DFT results

Within r2SCAN+rVV10, a Si atom (bonded to 2 H and 2 N) of intact adsorbed SiH2(NMe2)2 on amorphous HfO2 with a surface OH density of 6.7 nm⁻² (adsorbed at a surface density of 0.84 × 10¹⁴ per cm²) (remark: one small patch, and a learned potential made the glass) is found to have a minimum Si–H bond length of 1.48 Å, a d_max(Si–H) of 1.49 Å, a minimum Si–N bond length of 1.69 Å, a d_max(Si–N) of 1.80 Å and a vertical distance above the highest heavy atom of the adsorbate-free surface of 0.4 Å.
A Si atom (in H8NSi3; bonded to 2 H and N, and to O of the surface) of reacted trisilylamine (split into H8NSi3 (on Ga and O) and H (on Ga)) on bare β-Ga2O3(010) (coverage 0.73 per nm²) was studied in r2SCAN+rVV10 (remark: the surface is metastable, as it has a lower form; other products may be lower), where its minimum Si–H bond length equals 1.47 Å, its d_max(Si–H) equals 1.48 Å, its Si–N bond length equals 1.82 Å, its adsorbate–surface Si–O bond length equals 1.64 Å and its vertical distance above the highest heavy atom of the adsorbate-free surface equals 1.6 Å.